Computed values

Compound, Space group, Case, Theory, Remark, Result
amorphous InGaZnO4 of low density (5.24 g/cm³), -, "O atom (neighbours In at 2.05 Å (which has 3 O), In at 2.05 Å (5 O), In at 2.14 Å (5 O); 2.2 Å from the defect) at an O vacancy (charge +1; the missing O was bonded to 3 In and 1 Zn; nearest metals In at 1.6 Å, In at 2.0 Å, In at 2.8 Å, Zn at 2.8 Å and Zn at 3.3 Å)", HSE06 on r2SCAN geometries, a learned potential made the glass; this form is never the stable one in HSE06, spin-up minus spin-down s-electron count in the atomic PAW sphere 0.004 electrons; on-site p spin magnetisation within the PAW radius 0.058 electrons
gaseous IrH(SiH3)Cl3, -, -, PW6B95-D3(BJ)//ωB97X-D3(BJ), "a ground state's spin is unsure; a species has a lower, rearranged form; strong spin-orbit coupling is left out", E_T − E_S 2.3 kJ mol⁻¹
a single W adatom on one layer of pseudomorphic Nb on Mo(110), -, -, transition-state theory on PBEsol with r2SCAN+rVV10's prefactor, not checked against measurements; the added element's arrangement is assumed, jump rate per path along the easiest diffusion direction at 25 °C 71000 s⁻¹; jump rate per path along the easiest diffusion direction at 100 °C 2.1e+06 s⁻¹; jump rate per path along the easiest diffusion direction at 250 °C 9.6e+07 s⁻¹; jump rate per path along the easiest diffusion direction at 400 °C 8.1e+08 s⁻¹
amorphous GaZnO_x (Ga/Zn = 1/2), -, "O atom (neighbours Zn at 1.86 Å (which has 3 O), Ga at 1.87 Å (4 O), Ga at 1.97 Å (4 O); 2.21 Å from the defect) at an O vacancy (charge +2; the missing O was bonded to 1 Ga and 3 Zn; nearest metals Ga at 2.1 Å, Zn at 2.2 Å, Zn at 2.4 Å, Zn at 3.1 Å and Zn at 3.1 Å)", LAK ΔSCF on r2SCAN geometries, "not checked against measurements; a learned potential made the glass; without the cell's charged background, about 0.2 eV higher per unit of positive charge", ΔE_B(O 1s) with respect to the pristine-film O average 0.63 eV
NiAl (CsCl structure) Σ3 (112)[11̄0] STGB containing interstitial C, -, solute coverage of 2.49 nm⁻², PBEsol + Landauer transport, the same calculation in r2SCAN missed its lab check on pure metals' clean boundaries, impurity-induced excess boundary resistance (resistance × area) 0.222 fΩ m²; areal resistance 0.502 fΩ m²; average electron reflection coefficient 34.6 %; Landauer conductance per unit area 0.6878 ×10¹⁵ S/m²
the (203)[010] symmetric tilt grain boundary in C11b WSi2, -, -, GGA-PBEsol, not checked against measurements; a lower structure may exist, work of separation 3.62 J/m^2
Al(CH₃CH(CH₂)CH₃)I2* → AlI₂* + CH₃CH(CH₂)CH₃* on the Al-terminated γ-TiAl(110) surface, -, -, optB88-vdW//rev-vdW-DF2, this method puts whole depositions too far uphill, reaction energy for separately adsorbed reactants and products 0.14 eV
deprotonation of [Hf(HO₂)(OH)₃(H₂O)₂] to [Hf(O₂)(OH)₃(H₂O)₂]⁻ and H⁺ in aqueous solution, -, "ligand, in any protonation state: peroxide", r2SCAN-D4/SMD//B3LYP-D4 with no outer waters and a literature proton hydration energy, the same calculation in ωB97M-V/SMD missed its lab check; the method's mean absolute error on like measurements is 4.0 log units, negative base-10 logarithm of the acid dissociation constant at 25 °C 6.1
Al₃Sc, "Pm3̄m, No. 221", "vacancy-mediated migration of Pd, substitutional on the Al site, paired with V_Al", PBEsol on r2SCAN geometries, the same calculation in r2SCAN missed its lab check, Q at fixed vacancy concentration 1.49 eV
3C-SiC crystal (F-43m) with 3.0×10²¹ aluminum atoms per cubic centimeter incorporated on 6.25% of its carbon sites, -, "neutral dopants in a periodic supercell, undoped r2SCAN lattice parameters, without SOC", TASK on r2SCAN geometries, not checked against measurements; its carriers are neither clearly free nor bound, ΔE_C on doping (host-core aligned) 0.018 eV; CBM spectral weight 93 %; Al contribution to the conduction band minimum 4.7 %; energy of the minority-spin conduction band edge relative to the majority-spin edge 0.050 eV
extra zinc atom in a borosilicate glass with four B to 15 Si atoms, -, midgap Fermi level, HSE06 on r2SCAN geometries, not checked against measurements; the glass is a bond-switching model; no lower charge was tried, equilibrium charge state 0.00 e
gas-phase reaction TiCl3(NHEt) → TiCl3(NH2) + C2H4, -, -, transition-state theory on CCSD(T)//PBE0-D3(BJ), not checked against measurements, lg(k∞/s⁻¹) at T = 200 °C -19.7; lg(k∞/s⁻¹) at T = 300 °C -13.8; lg(k∞/s⁻¹) at T = 400 °C -9.7